Simulation summary

## MnTe (101̄0) on a Tb₂O₂Te (101) substrate
r²SCAN+rVV10 with HSE06 band edges results
remark: 4f levels left out
VBM of MnTe relative to Tb₂O₂Te: -0.834 eV
CBM of MnTe relative to Tb₂O₂Te: -1.53 eV

## hexagonal MoS₂ (0001) on a Cu₂MgSiSe₄ (010) substrate
r²SCAN+rVV10 with HSE06 band edges results
VBM of MoS₂ relative to Cu₂MgSiSe₄: 0.101 eV
CBM of MoS₂ relative to Cu₂MgSiSe₄: -0.569 eV

## rhombohedral GeTe (112̄0) on a BaZrO₃ (110) substrate
r²SCAN+rVV10 with HSE06 band edges results
VBM of GeTe relative to BaZrO₃: 3.79 eV
CBM of GeTe relative to BaZrO₃: -0.179 eV

## Mg₂Ge (111) on an AgCu₂PS₄ (110) substrate
r²SCAN+rVV10 with HSE06 band edges results
VBM of Mg₂Ge relative to AgCu₂PS₄: 1.72 eV
CBM of Mg₂Ge relative to AgCu₂PS₄: -0.354 eV

## Fddd Ag2SO4(111) on I41/amd ZrSiO4(110)
r²SCAN+rVV10 with HSE06 band edges results
VBM of Ag₂SO₄ relative to ZrSiO₄: 1.18 eV
CBM of Ag₂SO₄ relative to ZrSiO₄: -2.15 eV

## RuIn₃ (101) on a GaAs (110) substrate
r²SCAN+rVV10 with HSE06 band edges results
VBM of RuIn₃ relative to GaAs: 0.104 eV
CBM of RuIn₃ relative to GaAs: -0.643 eV

## ZnO (112̄0) on a CaNb₂O₆ (100) substrate
r²SCAN+rVV10 with HSE06 band edges results
VBM of ZnO relative to CaNb₂O₆: 1.13 eV
CBM of ZnO relative to CaNb₂O₆: -1.63 eV

## Cm ScAl3N4(010) [wurtzite (11-20)] on Fd-3m Ge(110)
r²SCAN+rVV10 with HSE06 band edges results
VBM of ScAl₃N₄ relative to Ge: -2.95 eV
CBM of ScAl₃N₄ relative to Ge: 1.42 eV

## F-43m YNiBi(110) on P42/nmc ZrO2(100)
r²SCAN+rVV10 with HSE06 band edges results
VBM of YNiBi relative to ZrO₂: 4.30 eV
CBM of YNiBi relative to ZrO₂: -1.18 eV

## Sb₂S₃ (100) on a GaAs (110) substrate
r²SCAN+rVV10 with HSE06 band edges results
VBM of Sb₂S₃ relative to GaAs: -1.39 eV
CBM of Sb₂S₃ relative to GaAs: -0.909 eV

## Fd-3m ZnGa2O4(100) on Fd-3m ZnCr2O4(100)
r²SCAN+rVV10 with HSE06 band edges results
VBM of ZnGa₂O₄ relative to ZnCr₂O₄: -1.30 eV
CBM of ZnGa₂O₄ relative to ZnCr₂O₄: -1.14 eV

## GeSe (001) on an InS (100) substrate, coincidence cell 2
r²SCAN+rVV10 with HSE06 band edges results
VBM of GeSe relative to InS: 0.794 eV
CBM of GeSe relative to InS: 0.238 eV

## BaTe (100) on a cubic ZrO₂ (110) substrate
r²SCAN+rVV10 with HSE06 band edges results
VBM of BaTe relative to ZrO₂: 2.55 eV
CBM of BaTe relative to ZrO₂: -0.399 eV

## SnSe (010) [Cmcm] on a BaSnO₃ (110) substrate, coincidence cell 3
r²SCAN+rVV10 with HSE06 band edges results
VBM of SnSe relative to BaSnO₃: 3.07 eV
CBM of SnSe relative to BaSnO₃: 0.970 eV

## Sr₂Ta₂O₇ (010) on a Rb₂PbCl₆ (110) substrate
r²SCAN+rVV10 with HSE06 band edges results
VBM of Sr₂Ta₂O₇ relative to Rb₂PbCl₆: 1.11 eV
CBM of Sr₂Ta₂O₇ relative to Rb₂PbCl₆: 3.19 eV

## Cu₂CdSnTe₄ (001) on a LuNiSb (100) substrate
r²SCAN+rVV10 with HSE06 band edges results
VBM of Cu₂CdSnTe₄ relative to LuNiSb: -0.490 eV
CBM of Cu₂CdSnTe₄ relative to LuNiSb: -0.321 eV

## XeIF₇ (001) on a Cu₂ZnSnS₄ (001) substrate
r²SCAN+rVV10 with HSE06 band edges results
VBM of XeIF₇ relative to Cu₂ZnSnS₄: -0.928 eV
CBM of XeIF₇ relative to Cu₂ZnSnS₄: 2.44 eV

## Fm-3m GeTe(110) on Pnma YAlO3(100)
r²SCAN+rVV10 with HSE06 band edges results
VBM of GeTe relative to YAlO₃: 4.37 eV
CBM of GeTe relative to YAlO₃: -2.70 eV

## MgPSe₃ (0001) on a Ca₂SnO₄ (010) substrate
r²SCAN+rVV10 with HSE06 band edges results
VBM of MgPSe₃ relative to Ca₂SnO₄: -0.0537 eV
CBM of MgPSe₃ relative to Ca₂SnO₄: -1.53 eV

## PrSF (001) on a RbHoS₂ (112̄0) substrate, coincidence cell 2
r²SCAN+rVV10 with HSE06 band edges results
remark: 4f levels left out
VBM of PrSF relative to RbHoS₂: -0.500 eV
CBM of PrSF relative to RbHoS₂: -1.58 eV

## CaPdF₆ (011̄2) on a Ta₃N₅ (110) substrate
r²SCAN+rVV10 with HSE06 band edges results
VBM of CaPdF₆ relative to Ta₃N₅: -3.67 eV
CBM of CaPdF₆ relative to Ta₃N₅: -1.47 eV

## YNiSb (100) on a TaON (111̄) substrate
r²SCAN+rVV10 with HSE06 band edges results
VBM of YNiSb relative to TaON: 2.70 eV
CBM of YNiSb relative to TaON: 0.0266 eV

## LaVO₄ (011) on a CuGaSe₂ (101) substrate
r²SCAN+rVV10 with HSE06 band edges results
VBM of LaVO₄ relative to CuGaSe₂: -3.22 eV
CBM of LaVO₄ relative to CuGaSe₂: 0.530 eV

## KHoS₂ (0001) on a hexagonal BN (0001) substrate
r²SCAN+rVV10 with HSE06 band edges results
remark: 4f levels left out
VBM of KHoS₂ relative to BN: 4.72 eV
CBM of KHoS₂ relative to BN: 2.38 eV